compound & space group & theory & V/N [Å^3/atom] \\
\hline
SnGe & F-43m & HSE06 & 28.8 \\